Q: What does RPA@r2SCAN give for B3 CaTe (under 1.5 GPa)?
A: The enthalpy difference with respect to the NiAs-type structure is 375.2 meV/atom.